1. ZrO₂:Be (Pca2₁, 3.12% cation-site substitution, 1.56% of O sites vacant for charge balance), (001) film at -2% biaxial strain, one quasi-random Zr31BeO63 cell, uniform polarization reversal through the tetragonal structure: r2SCAN+rVV10 (remark: not checked against measurements) energy difference between the reversed and initial states at fixed dopant positions 4.6 meV per formula unit, Ps along c (ΔP/2) 54.7 μC cm⁻²
2. ZrO₂:(Sc,W) in the polar Pca2₁ phase, on 6.25% and 3.12% of cation sites respectively, stress-free, one quasi-random Zr29Sc2WO64 cell, uniform polarization reversal with the polar and spacer layers swapping roles: GGA-PBEsol (remark: not checked against measurements) energy difference between the reversed and initial states at fixed dopant positions 1.3 meV per formula unit, Ps along c (ΔP/2) 53.8 μC cm⁻²
3. HfO₂:(Y,V) in the polar Pca2₁ phase, on 3.12% and 3.12% of cation sites respectively, stress-free, one quasi-random Hf30YVO64 cell, uniform polarization reversal with the polar and spacer layers swapping roles: DFT-LDA (remark: not checked against measurements) energy difference between the reversed and initial states at fixed dopant positions -0.8 meV per formula unit, Ps along c (ΔP/2) 54.1 μC cm⁻²
4. polar orthorhombic (Pca21) HfO₂ with Ce on 6.25% of the cation sites, (001) film at +3% biaxial strain, one quasi-random Hf30Ce2O64 cell, uniform polarization reversal with the polar and spacer layers swapping roles: r2SCAN+rVV10 (remark: not checked against measurements) energy difference between the reversed and initial states at fixed dopant positions 0.0 meV per formula unit, Ps along c (ΔP/2) 39.3 μC cm⁻²
5. polar orthorhombic (Pca21) Hf0.5Zr0.5O2 with N on 1.56% of the anion sites and F on 1.56% of the anion sites, stress-free, one quasi-random Hf16Zr16O62NF cell, uniform polarization reversal with the polar and spacer layers swapping roles: GGA-PBEsol (remark: not checked against measurements) energy difference between the reversed and initial states at fixed dopant positions 26.1 meV per formula unit, Ps along c (ΔP/2) 53.3 μC cm⁻²
6. polar orthorhombic (Pca21) HfO₂ with Ti on 6.25% of the cation sites, (001) film at +2% biaxial strain, one quasi-random Hf30Ti2O64 cell, uniform polarization reversal through the tetragonal structure: DFT-LDA (remark: not checked against measurements; the tetragonal structure is no minimum here, so the path may pass by others) energy difference between the reversed and initial states at fixed dopant positions 2.1 meV per formula unit, Ps along c (ΔP/2) 49.5 μC cm⁻²
7. Hf₀.₅Zr₀.₅O₂:(Ba,Nb) in the polar Pca2₁ phase, on 6.25% and 12.5% of cation sites respectively, stress-free, one quasi-random Hf13Zr13Nb4Ba2O64 cell, uniform polarization reversal with the polar and spacer layers swapping roles: DFT-LDA (remark: not checked against measurements) energy difference between the reversed and initial states at fixed dopant positions 0.5 meV per formula unit, Ps along c (ΔP/2) 52.8 μC cm⁻²